DFT results

At the hybrid DFT (HSE06) level, the Sr2FeO3(010) surface (Immm, #71) (7.6 Å film) (remark: doubtful: the run may have ended in a false, metastable or unconverged electronic or spin state) shows a density of states within about 0.2 eV of the Fermi level of 0.192 states/eV per atom, a spin polarisation near the Fermi level of 68.57 % and a largest spin moment on one atom of 3.333 μB.

According to OFR2, Na incorporated on the Ca sublattice (Na_Ca) in 6R-CaSi2 (1 in 8) (remark: doubtful: it includes the strain energy of another functional's geometry) has a substitution energy of 1.2 eV.

According to r2SCAN+SOC, Pb incorporated on the Al sublattice (Pb_Al) in YGaAl2 (P4/mmm, #123) (1 in 16) has a density of states within about 0.4 eV of the Fermi level of 0.336 states/eV per atom.

According to hybrid DFT (HSE06), the (001) surface of Hf2TiC2 (C2/m) (11.7 Å film) has a calculated band gap of 0.0 eV.

According to DFT-PBEsol, Sb substituting for Cd (site 1 of 2) in Cd3ZnTe4 (I-42m) (1 in 12) (remark: doubtful) has a net spin moment of the cell of 0.190 μB and a largest spin moment on one atom of 0.043 μB.

According to DFT (LDA), PtCoNi2Si2 (P4mm, #99) has a density of states within about 0.4 eV of the Fermi level of 0.633 states/eV per atom.

At the DFT-PBEsol level, Cd3S2Se (Fdd2, #43) shows a formation energy of -0.6 eV/atom.

According to hybrid DFT (HSE06), the CsSnF3(010) surface (Pnma, #62) (6.8 Å film) has a calculated smallest direct gap of 3.597 eV.

According to HSE03, the Be2Ru(10-10) surface (P6_3/mmc, #194) (11.2 Å film) has a work function of 4.6 eV.

According to hybrid DFT (HSE06), a neutral Te-on-Se antisite (Te_Se) in Pb7S2Se2Te3 (C2/m, #12) (42-atom cell) has a calculated widest gap near the Fermi level of 0.862 eV and a calculated gap between filled and empty levels of 0.862 eV.

According to DFT-PBEsol, In3Al2P5 (Cm, #8) has a lowest optical phonon at the zone centre (negative if imaginary) of 61.25 cm⁻¹.

At the DFT-PBEsol level, the MgCdTe2(100) surface (Pmn2_1, #31) (11.4 Å film) shows a surface energy of 0.3 J/m2.